{"compound": "an extra Ca atom in amorphous LaAlO3", "system": "charge +2, mean over cells", "method": "r2SCAN+rVV10 on r2SCAN geometries", "remark": "not checked against measurements; a learned potential made the glass", "E_m for migration 10 Å away from the lowest-energy site [eV]": 3.26}
{"compound": "Si₂N₂O", "space_group": "Cmc2₁", "system": "defect pair of an oxygen antisite on the nitrogen site and a nitrogen antisite on the oxygen site (O_N–N_O), charge +1, spin 1/2, about C1 symmetry, nucleus: O with 3 Si at 1.77 to 1.79 Å, part of the defect, 2.86 Å from the atom with the most spin", "method": "r2SCAN on HSE06 geometries", "¹⁷O quadrupolar coupling constant C_Q [MHz]": 6.32, "net unpaired spin inside the atomic Voronoi polyhedron [electrons]": -0.003}
{"compound": "HCOOH(ads) → HCOO(ads) + H(ads) on Rh(211) at a CH₂CHCH₂ precoverage of 2.8 nm⁻²", "system": "A = 1.07 nm²", "method": "RPBE//rev-vdW-DF2", "remark": "not checked against measurements", "reaction energy at infinite separation of the adsorbed species [eV]": -0.58}
{"compound": "amorphous Ga-Zn-O with Ga:Zn = 2:1", "system": "Ga atom (bonded to 4 O; 3.73 Å from the defect) (the higher in coupling of 2 such) at an O vacancy holding one H (charge -1; as H on metal; the missing O was bonded to 3 Ga; nearest metals Ga at 1.6 Å, Ga at 1.7 Å, Ga at 2.2 Å, Zn at 3.3 Å and Ga at 3.5 Å)", "method": "r2SCAN", "remark": "such values missed their lab check; a learned potential made the glass; metals trap two of the electrons", "⁷¹Ga NMR quadrupolar coupling parameter C_Q [MHz]": 26.9, "electric-field-gradient (EFG) asymmetry η": 0.79}
{"compound": "diamond-cubic Ge", "space_group": "Fd-3m", "system": "vacancy of Ge next to a vacancy of Ge, in its lowest form at each charge", "method": "DD-r2SCAN", "remark": "the spin is unsure", "(-3/-2) charge transition level above the VBM [eV]": 0.59, "pressure coefficient of ε(-2/-3) − E_V [meV/GPa]": 9, "pressure dependence of the (-2/-3) level depth below E_C, d(E_C − E_T)/dP [meV/GPa]": 39}
{"compound": "amorphous In-Ga-O with In:Ga = 3:1", "system": "Ga atom (bonded to 4 O; 3.73 Å from the defect) at interstitial H (charge -1; as a hydroxyl; nearest metals In at 2.5 Å, Ga at 2.7 Å, In at 2.8 Å, In at 2.8 Å and In at 3.1 Å)", "method": "r2SCAN", "remark": "not checked against measurements; a learned potential made the glass; metals trap two of the electrons, and in HSE06 such forms are almost never as stable as charge +1; without the cell's charged background, about 0.2 eV higher per unit of positive charge; with the core hole its sign may differ", "initial-state Ga 1s core-level shift (CLS) from the mean Ga binding energy in the defect-free film [eV]": -0.36, "defect-induced initial-state shift in the Ga 1s binding energy of the same atom [eV]": -0.06}
{"compound": "Ta₂C (tantalum carbide)", "space_group": "P-3m1", "system": "nitrogen trapped by the tantalum vacancy, N with 5 Ta and 1 C neighbors, host C shifted to off-lattice positions", "method": "r2SCAN", "remark": "not checked against measurements", "interstitial N–vacancy binding energy without zero-point correction (positive = attractive) [eV]": 1.26, "E_bind(N_i–vacancy) incl. ZPE (attraction positive) [eV]": 1.26}
{"compound": "gas-phase dissociative electron attachment e⁻ + CrCp(OH) → Cr(OH)⁻ + Cp", "method": "PBE0-D3(BJ)//ωB97X-D3(BJ)", "remark": "not checked against measurements", "minimum energy thermochemically required for the reaction at 0 K [eV]": 2.61}
{"compound": "the reaction TiF4* + H* → TiF3* + HF* on Si/Ti-terminated C54-TiSi2(131) (axes a < b < c)", "method": "rev-vdW-DF2", "remark": "this method missed its lab check; the saddle is only one stage's, and another may be higher; DFT didn't follow the whole path", "activation energy relative to the separately adsorbed reactants [eV]": 1.20}
{"compound": "GaN (gallium nitride)", "system": "defect pair of a substitutional calcium impurity at the gallium site and a substitutional boron impurity at the gallium site (Ca_Ga–B_Ga), N↑ − N↓ equivalent to 2 μB at q = +1 and 1 μB at q = 0", "method": "HISS", "remark": "the same atoms are lower as another defect; this method missed its lab check", "(0/+1) charge transition level above the VBM [eV]": 0.39, "(0/+1) charge transition level below the CBM [eV]": 3.67}
{"compound": "amorphous multicomponent oxide with In, Ga and Zn cations in a mole ratio of 2:1:3", "system": "Zn atom (bonded to 4 O; to 5 O without the defect; 2.28 Å from the defect) at an O vacancy holding two H (charge +2; as one H on metal and a hydroxyl; the missing O was bonded to 3 In and 1 Zn; nearest metals In at 2.0 Å, Zn at 2.3 Å, In at 2.4 Å, In at 2.8 Å and Zn at 2.8 Å)", "method": "r2SCAN", "remark": "not checked against measurements; a learned potential made the glass; without the cell's charged background, about 0.2 eV higher per unit of positive charge; with the core hole its sign may differ", "initial-state Zn 1s core-level shift (CLS) from the mean Zn binding energy in the defect-free film [eV]": 0.34, "defect-induced initial-state shift in the Zn 1s binding energy of the same atom [eV]": 0.54}
{"compound": "HfO₂ (polar orthorhombic, No. 29) doped with Sc and W on 12.5% and 6.25% of the cation sites respectively", "system": "zero stress, single Hf₂₆Sc₄W₂O₆₄ SQS cell, homogeneous polarization switching with polar and spacer layers interchanged", "method": "PBEsol", "remark": "the same calculation in r2SCAN+rVV10 missed its lab check; another path to the same state is lower; real films switch at far lower fields", "E_c,int from the path's maximum slope, forward direction [MV/cm]": 11.2, "theoretical intrinsic coercivity from the steepest slope of the polarization-reversal path, backward [MV/cm]": 15.6}
{"compound": "gas-phase silylation Ti(CH3)2Cp2 + SiH4 → Ti(SiH3)(CH3)2Cp + CpH", "method": "ωB97X-D3(BJ)", "activation entropy ΔS‡ at 298 K and 1 bar for the singlet pathway from isolated reactants [J/(mol K)]": -179.4, "zero-point energy of the singlet transition state relative to the separated reactants [kJ mol⁻¹]": 18.2}
{"compound": "TiN(111) where the next N layer is entirely NH", "system": "reaction N-TiCl3* + N2H4 → N-TiCl2(NHNH2)* + HCl (co-reactant's ligand exchange; following N-H* + TiCl4 → N-TiCl3* + HCl; the grafted Ti is bonded to one N and two NH of the surface), surface supercell of 0.93 nm²", "method": "RPBE//r2SCAN+rVV10", "remark": "not checked against measurements", "pre-reaction adsorption energy, negative when bound [eV]": -0.37, "reaction energy with both reactants and products at infinite separation [eV]": 0.81, "reaction energy ΔE, separated reactants → separated products, at the most favorable site found [eV]": 0.75, "reaction energy ΔE, separated reactants → adsorbed products (before desorption) [eV]": 0.97, "energy of desorption of the gaseous product [eV]": -0.16}
{"compound": "CoH(PF3)4 adsorbed on Co/Si-terminated CoSi2(110)", "method": "detailed balance with unit sticking on rev-vdW-DF2", "remark": "this method missed its lab check on binding energies", "log10 of the thermal desorption rate constant k_des in s⁻¹ at 200 °C": 12.5, "log10 of the thermal desorption rate constant k_des in s⁻¹ at 300 °C": 13.3, "log10 of the thermal desorption rate constant k_des in s⁻¹ at 400 °C": 13.8}
{"compound": "O vacancy with 2 of its neighboring O swapped for 2 N, near the a-ZrO₂/a-Al₂O₃ interface", "system": "a-Al₂O₃ side of interface 1, d = 0.1 Å", "method": "HISS", "remark": "one site in one model; involves a charge at which two N have bonded as N2 or its anion; a nearby site is lower; a lower state of another sort isn't counted; the defect moves or rebonds away from this site; includes a wider rearrangement of the stack; the same calculation in HSE06 missed its lab check", "ε(+2/0) − E_VBM, a-ZrO₂ [eV]": 3.65}
{"compound": "the aqueous cleavage of the Ga-Sb bond of Ga(OH)2(H2O)-SbH2 (a cluster model of GaSb) by HF", "system": "3 further explicit waters, etchant at 1 mol/L, a path on which the metal first binds the new group", "method": "ωB97M-V/C-PCM//B3LYP-D4", "remark": "this method missed its lab check; includes the metal's uptake of water; the metal may hold too few waters", "Gibbs energy of the second intermediate relative to the separated reactants (with the bond broken and a new group other than water on the metal, 25 °C) [kJ/mol]": 44.2, "free energy of the H-transfer transition state TS3 relative to the isolated reactants at 25 °C [kJ mol⁻¹]": 63.4}
{"compound": "amorphous Ga-Zn-O with Ga:Zn = 5:1", "system": "Ga atom (bonded to 4 O; 3.21 Å from the defect) at interstitial H (charge -1; as H on metal; nearest metals Zn at 1.6 Å, Ga at 1.8 Å, Ga at 2.7 Å, Ga at 2.8 Å and Ga at 2.8 Å)", "method": "r2SCAN", "remark": "not checked against measurements; a learned potential made the glass; usually not the lowest form at this charge; without the cell's charged background, about 0.2 eV higher per unit of positive charge; with the core hole its sign may differ", "initial-state Ga 1s core-level shift (CLS) from the mean Ga binding energy in the defect-free film [eV]": 0.12, "defect-induced initial-state shift in the Ga 1s binding energy of the same atom [eV]": -0.01}
{"compound": "the reaction Ru(Me-amd)2(CO)2* → Ru(Me-amd)2(CO)* + CO* on Ru(0001) precovered with 4.4 C2H5 per nm²", "system": "1.59 nm² cell, Me-amd: N,N'-dimethylacetamidinate", "method": "rev-vdW-DF2", "remark": "the barrier may be too high, as the path starts above the reactants' lowest state; the layer rearranges into a higher form than its reference, and a lower one may exist; the search may have missed a lower arrangement of the layer", "Ru–C distance in the transition state, breaking bond [Å]": 2.51, "ν_imag of the transition state (magnitude, slab frozen) [cm^-1]": 59, "q_Bader(ads) at the TS [e]": -0.65, "ZPE correction to E_a,fwd [eV]": -0.01}
{"compound": "orthorhombic antipolar Hf₀.₅Zr₀.₅O₂ (space group No. 61, Pbca) containing scandium on 12.5% of its cation sites and charge-balancing oxygen vacancies on 3.12% of its O sites", "system": "epitaxially strained to the (111) plane of the polar phase at -2% biaxial strain, in its own lowest-energy orientation, single Hf₁₄Zr₁₄Sc₄O₆₂ SQS", "method": "r2SCAN+rVV10", "mean atomic charge of Sc from Bader analysis [e]": 2.12, "mean atomic charge of Hf from Bader analysis [e]": 2.72, "mean atomic charge of Zr from Bader analysis [e]": 2.68, "mean atomic charge of O from Bader analysis [e]": -1.35}
{"compound": "amorphous In-Zn-O with In:Zn = 1:3", "system": "O atom (bonded to 2 In and 2 Zn; 3.14 Å from the defect) at an O vacancy holding one H (charge -1; as H on metal; the missing O was bonded to 1 In and 3 Zn; nearest metals In at 1.5 Å, Zn at 1.8 Å, Zn at 1.9 Å, Zn at 2.2 Å and In at 3.3 Å)", "method": "r2SCAN", "remark": "not checked against measurements; a learned potential made the glass; it may ionize in a larger cell; metals trap two of the electrons, and in HSE06 such forms are almost never as stable as charge +1; without the cell's charged background, about 0.2 eV higher per unit of positive charge; with the core hole its sign may differ", "initial-state O 1s core-level shift (CLS) from the mean O binding energy in the defect-free film [eV]": -0.01, "defect-induced initial-state shift in the O 1s binding energy of the same atom [eV]": 0.12}
{"compound": "substitutional N on an O site near the amorphous HfO₂/amorphous InGaZn₄O₇ interface", "system": "0.2 Å into the amorphous InGaZn4O7 from interface 2, at a site bonded to 2 Hf + 1 Zn, Fermi level at the VBM of amorphous InGaZn4O7, against N2 molecules and O2 molecules", "method": "r2SCAN", "remark": "one site in one model; includes a wider rearrangement of the stack; not converged with the cell's size; not checked against measurements", "E_form(q = +4) [eV]": -0.15, "E_form(q = +3) [eV]": 0.84}
{"compound": "bixbyite In₂O₃", "space_group": "Ia-3", "system": "defect pair of a substitutional silicon impurity at the indium site and a substitutional nitrogen impurity at the oxygen site (Si_In–N_O), ground-state configuration in each charge state", "method": "DD-r2SCAN", "remark": "not checked against measurements", "minimum principal component of the elastic dipole tensor, charge state +4, Fermi level at the valence band maximum (positive for expansion) [eV]": 4.4, "intermediate principal double-force moment of the defect (elastic dipole, positive = expansive), charge +4, Fermi level at the top of the valence band [eV]": 9.5, "largest principal value of the elastic dipole tensor in charge state +4 with the Fermi level at the VBM (positive for lattice expansion) [eV]": 18.5}
{"compound": "the reactant complex of the gas-phase protolysis SiCl(CH3)2(OH) + H2O → SiCl(CH3)(OH)2 + CH4", "system": "singlet", "method": "PBE0-D3(BJ)//ωB97X-D3(BJ)", "remark": "not checked against measurements", "enthalpy relative to the separated reactants at 298 K [kJ mol⁻¹]": -28.3}